Calculated properties

| compound | system | theory | remark | average BEC of Mg along a [e] | mean Born effective charge Z*bb of Mg [e] | average Born effective charge of Mg along the c axis [e] | average BEC of B along a [e] | mean Born effective charge Z*bb of B [e] | average Born effective charge of B along the c axis [e] |
|---|---|---|---|---|---|---|---|---|---|
| B-doped rock-salt MgO with 2 Mg vacancies (4 B for Mg in 16 formula units) | lowest-energy configuration found, zero stress, space group Cm, pseudocubic axes with a ≤ b ≤ c | PBEsol on r2SCAN+rVV10 geometries | not checked against measurements; the rock-salt cell is partly reconstructed | 1.97 | 1.97 | 2.00 | 1.88 | 1.88 | 2.04 |